Simulation summary

Calculations on an In atom (bonded to 5 O; 3.58 Å from the defect) at an O vacancy (charge +2; the missing O was bonded to 1 In, 1 Ga and 1 Zn; nearest metals Zn at 2.3 Å, In at 3.3 Å, Ga at 3.3 Å and In at 3.6 Å) in low-density amorphous InGaZnO₄ (4.75 g/cm³) with r2SCAN (remark: not checked against measurements; a learned potential made the glass; without the cell's charged background, about 0.2 eV higher per unit of positive charge; with the core hole its sign may differ) yield an initial-state In 1s core-level shift (CLS) from the mean In binding energy in the defect-free film of -0.61 eV and a defect-induced initial-state shift in the In 1s binding energy of the same atom of 0.21 eV.